Compound & System & Method & Remark & Core-level F 1s binding energy (from the vacuum level of the adsorbate-free surface, calibrated to one measured line) [eV] \\
\hline
amorphous HfO2 with a surface fluorine density of 6.7 nm⁻² & surface F atom (bonded to Hf; accepting an H bond from O; 1.5 Å below the adsorbate-free surface's top heavy atom) beside intact adsorbed acetic acid, adsorbed at a surface density of 0.84 × 10¹⁴ per cm² & r2SCAN ΔSCF on r2SCAN+rVV10 geometries & its lab check passed, but had no case like this; one small patch, and a learned potential made the glass; the surface is metastable, as it has a lower form; at best metastable, as a reacted form is lower; a bond of the surface opens & 690.95 \\
Si(111) surface with each outermost Si atom capped by one H atom & F atom (bonded to Ta; F-Ta 1.84 Å) of intact adsorbed TaF5, adsorbed at a surface density of 0.87 × 10¹⁴ per cm² & r2SCAN ΔSCF on r2SCAN+rVV10 geometries & its lab check passed, but had no case like this & 691.61 \\
TiO2(101) (anatase, clean surface) & F atom (in C4F6; bonded to C, and to Ti of the surface; F-C 1.38 Å, F-surface Ti 2.46 Å) of reacted hexafluorobutadiene (rearranged), adsorbed at a surface density of 0.86 × 10¹⁴ per cm² & HSE06 ΔSCF on r2SCAN+rVV10 geometries & its lab check passed, but had no case like this; other products may be lower & 693.50 \\
β-Si3N4(0001) slab with 6.0 F and 6.0 NH per nm² on its surface & F atom (bonded to Hf; one of 4 alike) of intact adsorbed HfF4, adsorbed at a surface density of 0.67 × 10¹⁴ per cm² & HSE06 ΔSCF on r2SCAN+rVV10 geometries & its lab check passed, but had no case like this & 690.98 \\